{"compound": "monoclinic CoH₆C₄O₆", "space_group": "No. 14", "method": "r²SCAN+U+rVV10", "E_form [eV/atom]": -0.86}
{"compound": "monoclinic MgTeO₄", "space_group": "No. 13", "method": "DFT-r2SCAN", "E_form [eV/atom]": -1.77}
{"compound": "CaO", "method": "DFT-HSE06", "E_form [eV/atom]": -3.00, "experimental value": "formation enthalpy -634.9 kJ/mol, or -3.29 eV/atom (cubic, 298 K)"}
{"compound": "ScV2O6", "space_group": "Cm", "method": "r²SCAN+U", "E_form [eV/atom]": -2.81}
{"compound": "orthorhombic AuRbTe", "space_group": "No. 51", "method": "r²SCAN+rVV10", "E_form [eV/atom]": -0.74}
{"compound": "MgCoF6", "space_group": "R-3m", "system": "no spin", "method": "r²SCAN+U", "E_form [eV/atom]": -2.19}
{"compound": "Ge2Se3", "space_group": "R-3m", "method": "vdW-DF-cx", "E_form [eV/atom]": -0.22}
{"compound": "tetragonal ReTi₂B₂", "space_group": "No. 127", "method": "DFT-PBEsol", "E_form [eV/atom]": -0.88}
{"compound": "B1 BaS", "method": "r²SCAN+rVV10", "E_form [eV/atom]": -2.45, "experimental value": "formation enthalpy -110 kcal/mol, or -2.39 eV/atom (298 K)"}
{"compound": "orthorhombic Sr₃GeBr₂", "space_group": "No. 71", "method": "DFT-r2SCAN", "E_form [eV/atom]": -1.55}
{"compound": "triclinic C₁₃H₉N₅Cl₂", "space_group": "No. 2", "method": "r²SCAN+D4", "E_form [eV/atom]": 0.05}
{"compound": "trigonal AlCaSiH", "space_group": "No. 156", "method": "DFT-r2SCAN", "E_form [eV/atom]": -0.47}
{"compound": "orthorhombic Y₆SbP₄", "space_group": "No. 63", "method": "DFT-r2SCAN", "E_form [eV/atom]": -1.65}
{"compound": "hexagonal ZnBaGe", "space_group": "No. 194", "method": "DFT-r2SCAN", "E_form [eV/atom]": -0.60}
{"compound": "cubic Y₂CaO₄", "space_group": "No. 227", "method": "DFT-r2SCAN", "E_form [eV/atom]": -3.63}
{"compound": "hexagonal Hf₄BN₃", "space_group": "No. 194", "method": "DFT-r2SCAN", "E_form [eV/atom]": -1.46}